compound & symmetry & case & functional & cell volume per atom [Å^3/atom] \\
\hline
Ru2Co3Au3 & P4mm & +1% uniaxial strain along [100] & GGA-PBEsol & 13.8 \\
W$_{3}$GeSi$_{5}$ & Cm & -1.5% [010] uniaxial strain & PET-OMAD-S (machine-learned potential) & 13.5 \\
LaCu$_{2}$AlO$_{4}$ & C2/m & - & GGA-PBEsol & 13.7 \\
VP$_{2}$ (vanadium diphosphide) & C2/m & - & SevenNet-0 (machine-learned potential) & 13.7 \\